HISS predicts that V_Si near the Si3N4/Si(001) interface (5.5 Å into the Si from interface 2, at a site bonded to 4 Si) (remark: one site in one model; the same calculation in HSE06 missed its lab check) has a transition level above valence band of Si (0/-1) of 1.33 eV.
HSE06 + Boltzmann transport with a constant mean free path predicts that YAuGe (P63mc) (r2SCAN structure) (remark: not checked against measurements; its Fermi surface is small, so slight doping could change this greatly) has a transverse orbital magnetoresistance Δρ/ρ (averaged over three axes, with field times mean free path at 100 T nm) of 3.0 %, a transverse orbital magnetoresistance Δρ/ρ (averaged over three axes, with field times mean free path at 1000 T nm) of 130 %, a longitudinal orbital magnetoresistance Δρ/ρ (averaged over three axes, with field times mean free path at 100 T nm) of 0.63 % and a longitudinal orbital magnetoresistance Δρ/ρ (averaged over three axes, with field times mean free path at 1000 T nm) of 12 %.
HSE06 on r2SCAN geometries predicts that an O atom (bonded to 4 Zn; 3.86 Å from the defect) at interstitial H (charge -1; as a hydroxyl; nearest metals Zn at 2.4 Å, In at 2.5 Å, Zn at 2.7 Å, Zn at 2.7 Å and In at 2.9 Å) in amorphous phase of In-Ga-Zn-O with 2:1:2 cation stoichiometry (remark: such values missed their lab check; a learned potential made the glass; metals trap two of the electrons, and in HSE06 such forms are almost never as stable as charge +1; includes a lasting rearrangement of the glass) has a quadrupole coupling C_Q of ¹⁷O of 3.09 MHz.
DFT-PBEsol gives rock salt Al0.67Sc0.33N with Mg on 2.08% of the cation sites and Ti on 2.08% of the cation sites (stress-free, one quasi-random Al30Sc16TiMgN48 cell) (remark: the same calculation in r2SCAN+rVV10 missed its lab check) an energy relative to the wurtzite phase of 12.8 meV per formula unit.
r2SCAN+rVV10 predicts that Pt_4/ML-MoS2 (ML = monolayer) (most stable isomer not lying flat on the surface) has a shortest Pt-Pt distance within the cluster of 2.55 Å, a shortest distance to a surface S atom of 2.17 Å, a net Bader charge on the cluster of 0.01 e, a net Hirshfeld spin moment on the cluster of 1.7 μB and an adhesion energy against the free cluster frozen in this shape (positive if bound) of 5.11 eV.
r2SCAN+rVV10 predicts that the reaction [CHO2]* + MoO2Cl2 → Cl* + [CHO2]MoO2Cl* at a full inhibitor layer of HCOOH (bound by HCOOH + OH* → CHO2* + H2O; 4.5 per nm²), less one molecule per cell, on amorphous Al2O3 film surface with an areal OH density of 7.2/nm² (in-plane cell area 1.11 nm²) (remark: not checked against measurements; one patch of a glass that a learned potential made; other bonds change too; the slab has a lower form) has a transition-state energy (relative to the separated reactants) of 0.02 eV, an activation barrier (from the adsorbed state) of 0.92 eV and a reaction energy (from the separated reactants to the adsorbed products) of -0.51 eV.
transition-state theory on HSE06-D3(BJ)//r2SCAN+rVV10 gives the reaction [C6H13S]* + Hf(NMe2)4 → NMe2* + [C6H13S]Hf(NMe2)3 (Hf(NMe2)4 = tetrakis(dimethylamido)hafnium) at a full inhibitor layer of hexanethiol (bound by HexSH + OH* → C6H13S* + H2O; 4.2 per nm²) on amorphous HfO2 film surface with an areal OH density of 6.7/nm² (at a gas pressure of 10 Pa, in a 1.19 nm² simulation cell) (remark: not checked against measurements; from a constrained structure, not a true saddle; one patch of a glass that a learned potential made; the constraint may raise the top; the products lie above the transition state; with estimated vibrations) a log10 of the rate constant of the reaction from the adsorbed state in s⁻¹ (250 °C) of -13.5.
RPBE//rev-vdW-DF2 predicts that the elementary step CCHCHCCHC* → CCHCHC* + CHC* on Rh(111) at an O precoverage of 6.0 nm⁻² (slab cell with a surface area of 1.01 nm²) has an activation barrier from the adsorbed reactant of 1.99 eV, a reverse activation barrier from the separately adsorbed products of 0.84 eV and an energy of the transition state less that on the clean surface, both relative to the gas of 1.53 eV.
RPBE-D3//r2SCAN+rVV10 gives Sn(NMe2)4 adsorbed on amorphous SiO2 with 4.1 Si-CH3 per nm² (adsorbed as the whole molecule, 0.69 per square nanometre) (remark: not checked against measurements; one small patch, and a learned potential made the glass) an adsorption energy (negative if bound) of -0.81 eV.
transition-state theory on rev-vdW-DF2//r2SCAN+rVV10 gives the reaction HfCp(OMe)3 → C8H13HfO3* + H* (by C-H scission; HfCp(OMe)3 = (cyclopentadienyl)trimethoxohafnium) at a full inhibitor layer of butanethiol (bound by BuSH → C4H9* + S* + ½ H2; 2.7 per nm²) on bare W(110) (1.48 nm² cell, gas at 10 Pa) (remark: not checked against measurements; with estimated vibrations) a Arrhenius activation energy of the reaction from the adsorbed state (250 °C) of 0.92 eV, a log10 of the rate constant of the reaction from the adsorbed state in s⁻¹ (250 °C) of -1.8, a log10 of the reverse rate constant in s⁻¹ (250 °C) of 3.1 and a log10 of the reaction probability per collision (250 °C) of -13.9.
HSE06 on r2SCAN geometries gives an O atom (bonded to 1 In and 2 Ga at 1.82 to 2.16 Å) in non-crystalline In-Ga oxide of metal composition In:Ga = 1:1 (non-defective cell, melt-quench realization 3) (remark: such values missed their lab check; a learned potential made the glass) a quadrupole coupling C_Q of ¹⁷O of 5.40 MHz.
DFT-r2SCAN predicts that Mo solute at the (10-13)[1-210] symmetrical tilt grain boundary in hcp Ru (one solute per 0.67 nm² of boundary area) (remark: not checked against measurements; the host has moments that may be an artifact) has a free-surface segregation energy from a substitutional site in bulk Ru (negative if bound) (solute at its most stable site on either fracture surface) of -0.25 eV.
DFT-r2SCAN gives a Ga atom (bonded to 4 O; 3.72 Å from the defect) at an O vacancy holding one H (charge +1; as H on metal; the missing O was bonded to 2 Ga and 1 Zn; nearest metals Ga at 1.8 Å, Zn at 2.2 Å, Ga at 2.8 Å, Ga at 3.1 Å and Ga at 3.3 Å) in non-crystalline Ga-Zn oxide of metal composition Ga:Zn = 2:1 (remark: not checked against measurements; a learned potential made the glass; without the cell's charged background, about 0.2 eV higher per unit of positive charge; with the core hole its sign may differ) an initial-state Ga 1s binding-energy shift (relative to its element's mean in the defect-free film) of -0.04 eV and an initial-state Ga 1s binding-energy shift (relative to the same atom without the defect) of -0.26 eV.
r2SCAN-D4/SMD//B3LYP-D4 predicts that the splitting of the Si–Si bond of the SiGe model cluster SiH2(OH)-Si(GeH3)3 with water as both reactant and solvent (adduct-free direct route in pure H₂O, 3 explicit waters in addition to the reactants) (remark: this method missed its lab check; the change with temperature is unreliable) has a log10 of the Eyring rate per bond in s⁻¹ (80 °C, in pure water) of -0.4 and a log10 of the Eyring rate per bond in s⁻¹ (160 °C, in pure water) of 0.3.
optB88-vdW//r2SCAN+rVV10 predicts that the reaction Ru(tmm)(CO)3 → Ru(tmm)(CO)2* + CO (Ru(tmm)(CO)3 = tricarbonyl(trimethylenemethane)ruthenium) at a full inhibitor layer of (dimethylamino)trimethylsilane (bound by SiMe3(NMe2) + H* → SiC3H9* + C2H7N; 2.5 per nm²), less one molecule per cell, on disordered RuO2/Ru(0001) with 3.8 OH nm⁻², a stand-in for ruthenium's native oxide (in-plane cell area 1.57 nm²) (remark: not checked against measurements; its electronic state is in doubt; one patch of a glass that a learned potential made) has a reaction energy (from the separated reactants to the separated products) of -0.65 eV.
B2GP-PLYP-D3(BJ)//ωB97X-D3(BJ) gives gaseous AlMe(NH2) (name: amido(methyl)aluminium) (remark: not checked against measurements) a vertical ionization energy of 7.27 eV, an adiabatic ionization energy of 6.36 eV, a vertical electron affinity of 0.56 eV, an adiabatic electron affinity of 0.85 eV and an anion vertical detachment energy of 1.08 eV.
ωB97M-V/SMD//B3LYP-D4 predicts that the aqueous oxidation of the Ge-Si bond of GeH(SiH3)F-SiH3 (a cluster model of SiGe) by peracetic acid (3 further explicit waters, etchant at 1 mol/L, multistep oxidation) (remark: this method missed its lab check) has an electronic energy of the reactant complex relative to the separated reactants of -35.3 kJ/mol, an electronic energy of the first transition state relative to the separated reactants (Si-O forms and 3 H transfers) of 20.0 kJ/mol, an electronic energy of the intermediate relative to the separated reactants (with the bond whole) of 12.7 kJ/mol, an electronic energy of the second transition state relative to the separated reactants (Ge-O forms, Ge-Si breaks, O-O breaks and H transfer) of 30.7 kJ/mol and an electronic energy of the product complex relative to the separated reactants of -496.6 kJ/mol.
RPBE//rev-vdW-DF2 predicts that SiBr3I* → SiBr3* + I* on Si-terminated TiSi(210) (b < c < a) (remark: it probably has a faster way to split; DFT didn't follow the whole path) has an activation barrier from the adsorbed reactant of 0.36 eV and an energy of the transition state relative to the gas-phase reactant of 0.40 eV.
B2GP-PLYP-D3(BJ)//ωB97X-D3(BJ) predicts that gaseous Pt(PF3)2 (name: bis(trifluorophosphine)platinum) (remark: not checked against measurements) has a vertical ionization energy of 9.45 eV, an adiabatic ionization energy of 8.75 eV, a vertical electron affinity of 0.71 eV, an adiabatic electron affinity of 1.08 eV and an anion vertical detachment energy of 1.45 eV.
RPBE//rev-vdW-DF2 gives V4O7 (tetravanadium heptoxide) (P-1, triclinic) (remark: not checked against measurements; open d shells are described poorly without a U) a harmonic enthalpy of formation at 298 K (from solid V and O2 gas at 1 bar) of -2.161 eV/atom.
DFT-r2SCAN gives an O atom (bonded to 3 In; to 4 In without the defect; 3.70 Å from the defect) at an O vacancy (charge +2; the missing O was bonded to 4 In; nearest metals In at 2.0 Å, In at 2.1 Å, In at 2.3 Å, In at 2.6 Å and In at 3.4 Å) in non-crystalline In-Zn oxide of metal composition In:Zn = 2:1 (remark: not checked against measurements; a learned potential made the glass; without the cell's charged background, about 0.2 eV higher per unit of positive charge; with the core hole its sign may differ) an initial-state O 1s binding-energy shift (relative to its element's mean in the defect-free film) of 0.20 eV and an initial-state O 1s binding-energy shift (relative to the same atom without the defect) of -0.46 eV.
ωB97M-V without VV10//ωB97X-D3(BJ) predicts that gaseous ZnMe(NMe2) (name: (dimethylamido)(methyl)zinc) (remark: not checked against measurements) has a mean static electronic polarizability of 11.2 Å³.
transition-state theory on ωB97M-V//r2SCAN+rVV10 gives the reaction Cl* + SiH2Cl2 → H* + SiHCl3 on Si0.5Ge0.5(100)-(2×1):Cl (1 Cl per dimer atom) (at a gas pressure of 10 Pa, in a 1.22 nm² simulation cell) (remark: r2SCAN+rVV10 missed its lab check on sticking probabilities; one random arrangement of the alloy) a Arrhenius activation energy of the reaction from the adsorbed state (250 °C) of 1.37 eV, a log10 of the rate constant of the reaction from the adsorbed state in s⁻¹ (250 °C) of -1.8, a log10 of the reverse rate constant in s⁻¹ (250 °C) of -5.1 and a log10 of the reaction probability per collision (250 °C) of -15.7.
HSE06 on r2SCAN+rVV10 geometries gives polar orthorhombic (Pca21) ZrO2 with Ca on 3.12% of the cation sites and compensating vacancies on 1.56% of the O sites ((001) film at +3% biaxial strain, one quasi-random Zr31CaO63 cell, uniform polarization reversal with oxygen crossing the cation planes, through Pbcm) (remark: not checked against measurements) a switching barrier of 188.6 meV per formula unit.